| compound | space group | theory | lowest zone-center optical phonon frequency (negative if imaginary) [1/cm] |
|---|---|---|---|
| monoclinic Cd3Zn3S2Se4 | #6 | PET-MAD-S 1.6 (machine-learned potential) | 31.77 |
| NaCuZrTe3 | Cmcm | SevenNet-0 (machine-learned potential) | 26.64 |